First-principles data

Crystal	System	Functional	Remark	Result
scission of the Si–N bond of SiF<sub>2</sub>–NH in the SiNx ring cluster SiF<sub>2</sub>NH(SiH<sub>2</sub>NH) by HF accompanied by H<sub>3</sub>O⁺ in aqueous solution	1 M pre-complexed etchant, +3 explicit H2O, associative route	LC-ωPBE-D3(BJ)/SMD//B3LYP-D4	this method missed its lab check; the change with temperature is unreliable; rough, as its top isn't a saddle; ωB97M-V's Si-N barriers are far below those from measured etch rates	per-bond log10 TST rate (rate in s⁻¹) for 1 M preassociated etchant at T = 80 °C 7.0
w-AlN	complex formed by Si on the Al site and C on the N site, charge +1, spin 1/2, about Cs symmetry, nucleus: N with 4 Al at 1.88 to 1.91 Å, 3.02 Å from the atom with the most spin, mean of 2 alike	r²SCAN on HSE06 geometries	-	e²Qq/h (¹⁴N) 0.30 MHz; atomic spin population (Voronoi partitioning) 0.054 electrons
Si(110) surface with each topmost Si atom bonded to one F atom	etch step (*Si)(*SiF)2SiF + F2(g) → (*Si)(*SiF)SiF2 + *SiF2 (F2 breaking the Si-Si chain bond), 1.25 nm² surface cell	rev-vdW-DF2//r²SCAN+rVV10	r2SCAN+rVV10 missed its lab check on barriers; a lower path may exist; for an etchant aimed at that atom, though a free one may go elsewhere	E(TS) − E(adsorbed reactants) 0.08 eV; E(TS) − E(separated reactants) -0.03 eV; largest energy rise from any state to a later one on the reaction profile (overall barrier) 0.08 eV
baddeleyite-type HfO<sub>2</sub>	complex formed by Cu in an interstitial position and S on the O site, charge 0, spin 1/2, on the O site with 3 Hf at a mean 2.08 Å, about C1 symmetry, nucleus: Cu with 2 O at 1.98 to 2.31 Å, 1 S at 2.20 Å and 4 Hf at 2.65 to 2.84 Å, part of the defect and with the most spin	PBEsol on HSE06 geometries	transition-metal guests' couplings missed their lab check; this charge is never the stable one	A<sub>iso</sub>(⁶³Cu) 2039 MHz; anisotropic part (A∥ − A<sub>iso</sub>)/2 of the ⁶³Cu hyperfine interaction 37.8 MHz
non-crystalline In-Zn oxide of metal composition In:Zn = 1:3	Zn atom (bonded to 4 O; 2.63 Å from the defect) at interstitial H (charge -1; as a hydroxyl; nearest metals In at 2.5 Å, Zn at 2.5 Å, Zn at 2.6 Å, Zn at 2.6 Å and Zn at 2.7 Å)	DFT (r2SCAN)	not checked against measurements; a learned potential made the glass; it may ionize in a larger cell; metals trap two of the electrons, and in HSE06 such forms are almost never as stable as charge +1; includes a lasting rearrangement of the glass; without the cell's charged background, about 0.2 eV higher per unit of positive charge; with the core hole its sign may differ	initial-state Zn 1s core-level shift (CLS) from the mean Zn binding energy in the defect-free film 0.41 eV; initial-state chemical shift of the Zn 1s XPS binding energy from the same atom's defect-free value 0.09 eV
the second transition state in the aqueous cleavage of the Ti-N bond of Ti(OH)3-NHTi(OH)3 (a cluster model of the oxidised surface of a nitride of Ti) by H2PO4⁻	3 further explicit waters, etchant at 1 mol/L, a path on which the metal first binds the new group; at this point: Ti-O forms	ωB97M-V/SMD//B3LYP-D4	-	Wiberg bond index (WBI) for the Ti-N bond to the departing group 0.35; IAO partial charge of the central Ti 1.48 e; IAO charge q(N) of the leaving atom -0.93 e; Wiberg bond index of the forming Ti–O bond 0.09
non-crystalline In-Ga oxide of metal composition In:Ga = 3:1	Ga atom (bonded to 4 O; 3.90 Å from the defect) at an O vacancy holding one H (charge +1; as H on metal; the missing O was bonded to 3 In and 1 Ga; nearest metals In at 2.1 Å, Ga at 2.2 Å, In at 2.2 Å, In at 2.5 Å and In at 3.4 Å)	HSE06 on r²SCAN geometries	such values missed their lab check; a learned potential made the glass	⁷¹Ga C_Q -16.0 MHz
4H-SiC	complex formed by O in an interstitial position and Cl on the C site, 4H structure, charge state +3, at the carbon site coordinated by 4 silicon atoms at 1.88 to 1.90 Å	DFT (r2SCAN)	-	net Bader charge of one carbon atom located 3.5 Å from the center of the defect, for the lower-valued of 2 kinds of site there -2.75 e; net Bader charge of one carbon atom located 3.5 Å from the center of the defect, for the higher-valued of 2 kinds of site there -2.69 e; Q_Si (Bader, single atom at r = 3.8 Å from the defect centre) 2.75 e; Q_C (Bader, single atom at r = 4.1 Å from the defect centre) -2.74 e
zircon (ZrSiO<sub>4</sub>)	Zr monovacancy, charge -1, spin 1/2, about C1 symmetry, nucleus: Zr with 8 O at 1.98 to 2.38 Å, 2.38 Å from the atom with the most spin	hybrid DFT (HSE06)	this charge is never the stable one; the state is in doubt; the isotropic part is numerically unsure by about 3 MHz; the isotropic part lacks core polarization	zirconium-91 principal hyperfine coupling (smallest in magnitude) 7.01 MHz; ⁹¹Zr hyperfine interaction tensor eigenvalue of second-largest magnitude 7.34 MHz; ⁹¹Zr principal hyperfine coupling constant of largest magnitude 8.11 MHz
amorphous In-Ga-Zn oxide (In:Ga:Zn = 4:1:1)	O atom (bonded to 3 In and 1 Zn at 2.00 to 2.36 Å), defect-free, quenched sample 6	HSE06 on r²SCAN geometries	such values missed their lab check; a learned potential made the glass	electric quadrupole coupling constant C_Q of the O-17 nucleus 2.99 MHz
non-crystalline Ga-Zn oxide of metal composition Ga:Zn = 2:1	Zn atom (bonded to 4 O; 3.85 Å from the defect) at an O vacancy (charge 0; the missing O was bonded to 3 Ga; nearest metals Ga at 1.4 Å, Ga at 1.5 Å, Ga at 2.8 Å, Ga at 3.4 Å and Ga at 3.6 Å)	DFT (r2SCAN)	not checked against measurements; a learned potential made the glass; includes a lasting rearrangement of the glass; with the core hole its sign may differ	initial-state Zn 1s core-level shift (CLS) from the mean Zn binding energy in the defect-free film 0.37 eV; initial-state chemical shift of the Zn 1s XPS binding energy from the same atom's defect-free value 0.10 eV
otherwise hydrogen-terminated Ge(110) surface	band of the Ge-H stretch of GeH bonded to three Ge (2 modes per cell) beside the reacting site before the step BH3(g) → BH2* + H* (at two bonded surface atoms (bare Ge and bare Ge)), cell area 1.4 nm²	DFT (PBEsol)	-	mean bond length ⟨r⟩ of the stretching bonds 1.555 Å
In monomer on bare GaAs(110)	before reaction with the surface	HSE06+D3(BJ)//r²SCAN+rVV10	the same calculation in r2SCAN+rVV10 missed its lab check	energy gain on adsorption of an isolated atom, E(slab) + E(free atom) − E(adatom/slab) 2.13 eV
gaseous Fe(acac)3	name: tris(acetylacetonato)iron	ωB97M-V without VV10//ωB97X-D3(BJ)	not checked against measurements	orientationally averaged static electronic polarizability 36.9 Å³
clean (111) surface of copper	C atom (in C6H6N; bonded to H and 2 C, and to Cu of the surface) of the adsorbed product of the step aniline → NHPh* + H* (aniline dissociates at a bond to H), surface coverage 1.14 nm⁻²	PBEsol ΔSCF on r²SCAN+rVV10 geometries	not checked against measurements; the product may have lower forms	core-level C 1s binding-energy shift (relative to C bonded to H and 2 C in gaseous aniline, C-C 1.39 to 1.40 Å, after adding the adsorbate-free surface's work function) -0.74 eV
Ru(Me-amd)2(CO)2 adsorbed on Ru(10-15) precovered with 10.6 B per nm²	1.69 nm² cell, Me-amd: N,N'-dimethylacetamidinate	rev-vdW-DF2	the surface itself rearranges; a bond is so stretched that an adsorbate may be little more than its pieces; the search may have missed a lower arrangement of the layer	maximum C-N bond length within the adsorbate 1.47 Å; longest C-C bond length in the adsorbate 1.50 Å; maximum C-O bond length within the adsorbate 1.22 Å; r(Ru–C) within the adsorbate 1.96 Å